First-principles data

ZrCp(NMe2)3 adsorbed on hydroxylated monoclinic ZrO2(-111), with 4.5 bridging OH per nm² (coverage 0.75 per nm², intact) was studied in r2SCAN+rVV10 (remark: partly dissociated, with a bond stretched by over 18%; a bond of the surface opens), where its net Bader charge on the adsorbate equals 0.05 e and its vacuum level shift on adsorption equals 0.15 eV.
Within r2SCAN + harmonic transition-state theory, one additional F atom incorporated in an amorphous W2N matrix (mean over cells, no tunneling) (remark: not checked against measurements; a cell of the glass isn't fully settled; the settled glass's own saddles weren't calculated, which makes the barrier unsure; a most stable site has a host atom moved to another place, and a lower one may have been missed; leaves out a cell with no converged saddle; for H in metallic glasses such barriers are mostly above the measured ones; a learned potential made the glass; may be off by several orders of magnitude) is found to have a log10 of the diffusivity in m²/s (25 °C) of -58.7, a log10 of the diffusivity in m²/s (100 °C) of -48.3 and a log10 of the diffusivity in m²/s (400 °C) of -29.9.
Within LAK ΔSCF on r2SCAN geometries, an In atom (neighbours O at 2.11, 2.11, 2.12, 2.14, 2.20 and 2.38 Å; nearest metal Zn at 3.03 Å) in amorphous oxide with a metal composition of In:Ga:Zn = 1:2:1 (defect-free, quenched sample 7) (remark: not checked against measurements; a learned potential made the glass) is found to have a core-level In 3d binding-energy shift (relative to its element's mean in the defect-free film) of -0.40 eV.
An In atom (bonded to 5 O; to 6 O without the defect; 2.12 Å from the defect) at an O vacancy (charge +2; the missing O was bonded to 4 In; nearest metals In at 2.1 Å, In at 2.2 Å, In at 2.2 Å, In at 2.2 Å and Ga at 3.4 Å) in amorphous In-Ga oxide (In:Ga = 1:1) was studied in DFT-r2SCAN (remark: not checked against measurements; a learned potential made the glass; without the cell's charged background, about 0.2 eV higher per unit of positive charge; with the core hole its sign may differ), where its initial-state In 1s binding-energy shift (relative to its element's mean in the defect-free film) equals 0.25 eV and its initial-state In 1s binding-energy shift (relative to the same atom without the defect) equals 0.23 eV.
The point defect H(i) in CoSi (cobalt monosilicide) (space group P213) (under 1 bar of H2, if no compound forms) was studied in DFT-r2SCAN (remark: not checked against measurements), where its log10 of the solubility in H atoms per host atom (100 °C) equals -16.0, its log10 of the solubility in H atoms per host atom (400 °C) equals -10.6 and its log10 of the solubility in H atoms per host atom (800 °C) equals -8.1.
Within rev-vdW-DF2, SiH2Cl on Si-terminated Mo3Si(110) with 7.4 Br atoms per nm² preadsorbed (1.35 nm² cell) is found to have a net Bader charge on the adsorbate of 0.01 e, a work function change on adsorption of -0.09 eV and a highest harmonic wavenumber of the adsorbate of 2262 cm-1.
Ag on Ga's site in zinc-blende GaAs (space group F-43m) (net spin 2 μB at charge 0 and 1 μB at charge -1) was studied in HISS + one-dimensional multiphonon theory with HSE06 coupling (remark: from an extrapolated curve; other routes probably dominate; such values missed their lab check badly, and real capture can be far faster), where its direct multiphonon capture cross-section at 300 K (hole capture at charge -1) equals 1.2e-15 cm².
Within DFT-HSE06, interstitial O near the interface in model 2 of a-SiO2 on a-InGaZnO4 (6.3 Å into the amorphous InGaZnO4 from interface 2, bonded to 1 Ga + 1 In + 1 Zn at charge +2, bonded to 1 Ga + 1 In + 1 Zn at charge -2) (remark: one site in one model; a metastable level; the glass itself may hold the carrier; the defect moves or rebonds away from this site; its depth differs with its charge; this method missed its lab check) is found to have a transition level above valence band of amorphous InGaZnO4 (0/-1) of 2.09 eV, a transition level below conduction band of amorphous InGaZnO4 (0/-1) of 0.53 eV, a transition level above valence band of amorphous SiO2 (0/-1) of 2.85 eV and a transition level below conduction band of amorphous SiO2 (0/-1) of 4.63 eV.